* HfO4Sn (#47), Bi_Hf (site 2 of 2), on 1 of 4 sublattice sites: r2SCAN+rVV10 (remark: doubtful) total spin magnetic moment of the cell 0.495 Bohr magnetons, largest local magnetic moment (spin contribution) 0.087 Bohr magnetons
* NaCaIrH6 (F-43m), neutral H interstitial, 72-atom cell: N12 (remark: doubtful) total spin magnetic moment of the cell 0.004 Bohr magnetons, largest local magnetic moment (spin contribution) 0.001 Bohr magnetons
* ScNiAlO4 (Imma), neutral Ni vacancy, 28-atom cell: LDA (remark: not the ground state) total spin magnetic moment of the cell 4.001 Bohr magnetons, largest local magnetic moment (spin contribution) 1.405 Bohr magnetons
* Cs3PSe7Sn (#2), V_Cs^× (9-fold site), calculated in a cell of 24 atoms: r2SCAN total spin magnetic moment of the cell 1 Bohr magnetons, largest local magnetic moment (spin contribution) 0.203 Bohr magnetons